clean Si(001)-(2×1) under −1.5% biaxial strain, reaction GeH4(g) → GeH3* + H* (dissociative adsorption) at the two atoms of one dimer (bare Si and bare Si), 2.29 nm² simulation cell / transition-state theory on rev-vdW-DF2//r²SCAN+rVV10 (remark: r2SCAN+rVV10 missed its lab check on barriers) / log₁₀ of the first-order rate constant for reaction from the adsorbed state, in s⁻¹, at 800 °C: 10.4 / log₁₀ of the first-order rate constant for reaction from the adsorbed state, in s⁻¹, at 1000 °C: 10.6
a-SiO2 with 4.1 OH/nm², reaction O-SiHMe(OEt)* + H2O → O-SiHMe(OH)* + EtOH (co-reactant's ligand exchange; following O-H* + SiHMe(OEt)2 → O-SiHMe(OEt)* + EtOH; the grafted Si is bonded to one O of the surface), 1.45 nm² simulation cell / transition-state theory on rev-vdW-DF2//r²SCAN+rVV10 (remark: r2SCAN+rVV10 missed its lab check on barriers; one patch of a glass that a learned potential made) / log₁₀ of the first-order rate constant for reaction from the adsorbed state, in s⁻¹, at 300 °C: 3.5 / log₁₀ of the first-order rate constant for reaction from the adsorbed state, in s⁻¹, at 400 °C: 4.6